Simulation summary

At the LAK level, Sn7Si [P-43m] (remark: doubtful: it includes the strain energy of another functional's geometry) shows a ΔE_mix vs. Fd-3m Sn and Fd-3m Si of 79.26 meV/atom.